Compound, Space group, Method, Remark, Density of states within about 0.4 eV of the Fermi energy [states/eV per atom]
zinc-blende FeN, F-43m, GGA-PBE, doubtful, 0.678